DFT results

According to AM05, Si substituting for Sn (site 1 of 3) in MgMn6Sn6 (P6/mmm) (16.7% Si) has a density of electronic states g(E) within roughly 0.4 eV on either side of the Fermi level of 0.669 states/eV per atom, a spin polarisation in the vicinity of the Fermi level of -20.44 % and a maximum local spin moment of 2.158 μB. According to r²SCAN, In$_{3}$B$_{3}$P$_{5}$As (P3m1, No. 156) has a density of electronic states g(E) within roughly 0.4 eV on either side of the Fermi level of 0.090 states/eV per atom. At the BEEF-vdW level, Y5AgZn2 (Fmmm) shows a density of electronic states g(E) within roughly 0.4 eV on either side of the Fermi level of 1.209 states/eV per atom. At the r²SCAN level, ScAlInTe$_{4}$ (scandium aluminum indium telluride) (Imma, No. 74) shows a density of electronic states g(E) within roughly 0.4 eV on either side of the Fermi level of 0.353 states/eV per atom and a ΔH$_{mix}$ relative to ScIn$_{2}$Te$_{4}$ (Imma) and ScAl$_{2}$Te$_{4}$ (Imma) of -5.011 meV per atom.